Calculated properties

Compound & Case & Functional & Hirshfeld partial charge on manganese [e] & Hirshfeld (stockholder) charge of coordinated cyclopentadienyl [e] & net charge on each carbonyl ligand from Hirshfeld population analysis [e] & Hirshfeld charge on the dinitrogen ligand [e] & Hirshfeld spin population on the Mn atom & Hirshfeld spin population on the Cp ligand \\
\hline
gaseous MnCp(CO)2(N2)⁺ & doublet, cation of: dicarbonyl(cyclopentadienyl)(dinitrogen)manganese & ωB97X-D3(BJ) & 0.15 & 0.37 & 0.14 & 0.19 & 0.95 & 0.00 \\